First-principles data

## Bi2O2BrCl [Imma]
SevenNet-l3i5+D3(BJ) (machine-learned potential) results
mixing energy relative to BiOBr and BiOCl in the P4/nmm structure: 3.973 meV/atom